1. BiHgOSeF (P4/nmm): optB86b-vdW calculated VBM–CBM gap 1.24 eV
2. Na3Fe5O9 (C2/c): r2SCAN+U site magnetic moment (max.) 3.98 μB, magnetization 0.00 T, energy advantage of parallel spin alignment over the best alternative arrangement -247 meV per magnetic atom